Computed values

Ru$_{2}$CuAl$_{3}$ (#65)
functional: HSE06
remark: without LO-TO splitting
ω$_{max}$(Γ): 392 1/cm

La2Ag3AuSi4 (C222)
functional: BEEF-vdW
calculated energy gap: 0.00 eV

zircon-type HfSiO$_{4}$, uniaxial [001] strain of +1%
functional: SCAN+rVV10
strain energy per atom: 1.232 meV per atom
tension-positive uniaxial stress: 3.937 GPa

HfZrS2Te2 (P-3m1), +0.5% biaxial strain in the (0001) plane
functional: LDA
volume: 24.2 Å3/atom